Calculated properties

SrPtH₄ (Immm), silver incorporated on the platinum sublattice, 1 in 6; PET-OMat-S (machine-learned potential); substitution energy: 2.82 eV